{"formula": "Ca3Mn6S2I16", "sg": "Cm", "case": "middle pair", "xc": "DFT (LDA)", "M_tot per cell [Bohr magnetons]": 28, "largest on-site spin moment [Bohr magnetons]": 4.420}